CsRbZnH4 [#63]
functional: PET-OMat-S (machine-learned potential)
remark: without LO-TO splitting
top optical phonon: 1179 cm⁻¹

C7H3F2N [#11]
functional: HSE06+D3(BJ)
mean electron mass: 2.39 electron masses

AuAlSe2 [#122]
functional: AM05
remark: without LO-TO splitting
top optical phonon: 349 cm⁻¹

CoAg2Cu2 [#139], +2% biaxial strain in the (001) plane, other dimensions held
functional: PBEsol+DMFT
largest lasting moment of a d shell in the paramagnet: 1.462 μB
largest instantaneous moment of a d shell: 1.778 μB
mass enhancement of the quasiparticles: 5.391